First-principles data

According to vdW-DF-cx, AgAu$_3$In [C2/c, no. 15] has an electronic DOS in a window of about ±0.4 eV centered on the Fermi energy of 0.297 states/eV per atom.
At the DFT-r2SCAN level, Rh$_3$Ru$_3$Ta$_2$ [Pm, no. 6] shows an electronic DOS in a window of about ±0.4 eV centered on the Fermi energy of 0.866 states/eV per atom and a ΔE$_{mix}$ vs. P63/mmc TaRh$_3$ and P63/mmc TaRu$_3$ of -6.367 meV per atom.
According to DFT-HSE06, a neutral missing Y atom (13-fold site) in In$_2$RhY$_6$ [P$\bar{6}$2m, no. 189] (calculated in a cell of 27 atoms) has an electronic DOS in a window of about ±0.4 eV centered on the Fermi energy of 0.946 states/eV per atom.
At the DFT-PBEsol level, a neutral missing Hf atom in Co$_9$Hf$_2$Zr [C2/m, no. 12] (calculated in a cell of 36 atoms) shows an electronic DOS in a window of about ±0.4 eV centered on the Fermi energy of 1.352 states/eV per atom, a spin polarisation in the vicinity of the Fermi level of -43.81 %, a cell spin magnetic moment of 26.99 μB and a largest single-site spin moment (m$_{max}$) of 1.297 μB.